First-principles data

Formula; Case; Functional; Remark; Result
gas-phase protolysis WH2Cp2 + N2H4 → WH(NH2NH)Cp2 + H2; -; transition-state theory with Eckart tunneling on ωB97M-V//ωB97X-D3(BJ); this method missed its lab check on rates; "high-pressure-limit log₁₀(reaction efficiency per collision) at 100 °C -40.7; high-pressure-limit log₁₀(reaction efficiency per collision) at 200 °C -33.1; high-pressure-limit log₁₀(reaction efficiency per collision) at 300 °C -28.2; high-pressure-limit log₁₀(reaction efficiency per collision) at 400 °C -24.6"
gas-phase reaction MoOF4 + SiH(NH2)3 → MoH(O)F3 + SiF(NH2)3; "second reactant: a molecular model of a hydride on nitride; surface modeled: silicon nitride"; transition-state theory with Eckart tunneling on ωB97M-V//ωB97X-D3(BJ); "not checked against measurements; another of the model's groups binds in the highest saddle, which may lie too low"; "high-pressure-limit log₁₀(reaction efficiency per collision) at 100 °C -10.3; high-pressure-limit log₁₀(reaction efficiency per collision) at 200 °C -9.6; high-pressure-limit log₁₀(reaction efficiency per collision) at 300 °C -9.2; high-pressure-limit log₁₀(reaction efficiency per collision) at 400 °C -8.9"
AlN(0001), with NH2 on three in four of the top Al atoms and NH3 on the rest; reaction N-H* + Mo(NtBu)2(NMe2)2 → N-Mo(NtBu)2(NMe2)* + HNMe2 (Mo(NtBu)2(NMe2)2 = bis(tert-butylimido)bis(dimethylamido)molybdenum), 1.00 nm² cell, gas at 10 Pa; transition-state theory on rev-vdW-DF2//r²SCAN+rVV10; "this method missed its lab check on sticking probabilities; a lower path may exist; the polar slab has an unscreened field"; log10 of the reaction probability at 250 °C -15.3
OH-covered Cu2O(100) (5.6 bridging OH per nm²), a model for native Cu oxide; "reaction [C4H9S]* + MoCl5 → Cl* + [C4H9S]MoCl4 at a full inhibitor layer of butanethiol (bound by BuSH + OH* → C4H9S* + H2O; 5.6 per nm²), 1.43 nm² slab cell, gas phase at 10 Pa"; transition-state theory on optB88-vdW//r²SCAN+rVV10; "not checked against measurements; a higher saddle may lie on the way; a surface atom is drawn up, over an unknown barrier; from a constrained structure, not a true saddle; includes a rearrangement of the surface; the top may be a constrained point on the way into the layer; with estimated vibrations"; log10 of the reaction probability at 400 °C -20.5